{"compound": "Ge14Si17P", "space_group": "Pm", "method": "r2SCAN meta-GGA", "avg. Bader vol. (Ge) [Å^3]": 22.8, "avg. Bader vol. (Si) [Å^3]": 19.3, "avg. Bader vol. (P) [Å^3]": 26.6}
{"compound": "rhombohedral Rb4Sc3UTe8", "space_group": "R-3m, #166", "method": "r²SCAN+rVV10", "avg. Bader vol. (Rb) [Å^3]": 29.5, "avg. Bader vol. (Sc) [Å^3]": 12.3, "avg. Bader vol. (U) [Å^3]": 23.8, "avg. Bader vol. (Te) [Å^3]": 47.7}